Calculated properties

VW2Si6 [#12] was studied in r²SCAN, where its V/N equals 13.1 Å^3/atom.
Ta3NbO10 [#6] ((001)-plane biaxial strain: +2.4%) was studied in DFT-LDA (remark: doubtful), where its hole conductivity effective mass (directional harmonic mean) equals 5.435 m₀.
Within GGA-PBEsol, LaRhSi3 [#107] (strained +1.2% in shear between [100] and [001]) is found to have a lowest optical phonon frequency at Γ (imaginary shown as negative) of 129.5 cm^-1.
Within r²SCAN, Nb3WO8 [#12] ((001)-plane biaxial strain: -0.75%) is found to have a cell parameter a of 9.841 Å, a b lattice parameter of 5.620 Å, a c-axis lattice parameter of 4.995 Å, a D_calc of 7.100 g/cm3, a mean nearest-neighbor separation of 1.994 Å and a min. O–1NN distance of 1.950 Å.
Within r²SCAN, Ta2Nb4S15 [#8] is found to have an E_form of -0.86 eV atom⁻¹.
Within LAK, HfZrTaN3 [#164] is found to have a DOS within ~0.4 eV of EF of 0.356 states/eV per atom.
Within Stillinger-Weber (force field), a two-dimensional crystal of Mo2SSe3 (-0.8% in-plane biaxial strain) is found to have an E_strained − E_unstrained of 1.639 meV atom⁻¹ and an avg. in-plane σ2D (tension > 0) of -1.088 N/m.
Within GGA-PBE, Hf2ZrTiO8 [C222] (+0.5% biaxial strain in the (001) plane) is found to have a calculated direct gap Eg,dir of 3.045 eV.